When HgZnSSe in R3m, #160 is calculated with GGA-PBE, the average volume per atom is 25.2 Å³/atom.
We ran GGA-PBEsol on α-cristobalite SiO2 and found that its lattice constant a is 5.025 Å, its unit-cell parameter c is 7.002 Å, its crystallographic density Dx is 2.257 g/cm3 and its mean NN distance is 1.620 Å. In the lab, it shows a = 4.971, c = 6.928 Å (α-cristobalite, 296 K) and a density of 2.26 g/cm³ (cristobalite, X-ray density, phase in fly ash sintered at 1200 C, X-ray diffraction).
When ordered Si0.5Ge0.5 in P6_3/mmc, #194 is calculated with GFN1-xTB (tight binding), the K0 is 104 GPa.
We ran PET-OMAD-S (machine-learned potential) on ordered MgS0.5Te0.5 in R3m, #160 and found that its G_VRH is 13.28 GPa, its E_Hill is 36.06 GPa, its C11 is 65.14 GPa, its C12 is 33.85 GPa, its C13 is 27.19 GPa and its C33 is 73.59 GPa.
We ran revTPSS on ordered CoGe0.25Si0.75 in R3, #146 (under biaxial strain of -3% in the (10-10) plane) and found that its calculated electronic band gap is 0.00 eV.
When cubic BAs in F-43m is calculated with GW (G0W0@PBE), the calculated smallest valence-to-conduction band gap at the same k-point is 4.080 eV. Measurements on BAs (F-43m) find a smallest direct gap of 4.12 eV (298 K, ellipsometry).
We ran LDA (VWN) on ReTe2 in P-3m1, #164 and found that its magnetization M is 0.30 μ_B/atom.
We ran GGA-PBEsol on KCl (under biaxial strain of -2.4% in the (001) plane) and found that its ΔE vs. the undeformed cell is 5.451 meV/atom and its average in-plane normal stress (+ tensile, − compressive) is -1.325 GPa.